{"formula": "bare β-Si3N4(0001)", "case": "C atom (bonded to 3 H and Al, and to Si of the surface) of intact adsorbed AlMe2Cl, coverage 0.67 per nm²", "xc": "r2SCAN+rVV10", "remark": "the surface is metastable, as it has a lower form; at best metastable, as a reacted form is lower", "shortest C–H bond length [angstrom]": 1.09, "longest C–H bond [angstrom]": 1.11, "r(C-Al) [angstrom]": 2.22, "d(C–Si_surf) [angstrom]": 1.90, "height above the topmost non-hydrogen atom of the adsorbate-free surface [angstrom]": 1.4}
{"formula": "an isolated pair of neutral Fe and Lu atoms", "case": "lowest electronic state found, head-on collision, by centre-of-mass energy", "xc": "scalar-relativistic LDA", "remark": "not checked against measurements", "r_min at 1 eV [angstrom]": 1.555, "r_min at 3 eV [angstrom]": 1.498, "r_min at 10 eV [angstrom]": 1.384, "r_min at 30 eV [angstrom]": 1.229, "r_min at 100 eV [angstrom]": 1.022, "r_min at 300 eV [angstrom]": 0.828}
{"formula": "CH2F2 adsorbed on H-terminated Si(100)-(2×1) with one H per dimer atom", "case": "molecularly adsorbed at 0.85 per nm²", "xc": "RPBE-D3//r2SCAN+rVV10", "remark": "not checked against measurements", "adsorption energy, defined as E(adsorbate/surface) − E(surface) − E(free adsorbate) [eV]": -0.12}
{"formula": "amorphous 3:1:2 indium-gallium-zinc oxide", "case": "Zn atom (bonded to 4 O at 1.92 to 1.99 Å), quenched, defect-free, sample ID 7", "xc": "DFT-r2SCAN", "remark": "such values missed their lab check; a learned potential made the glass", "⁶⁷Zn NMR quadrupolar coupling parameter C_Q [MHz]": 9.2, "quadrupolar asymmetry": 0.49}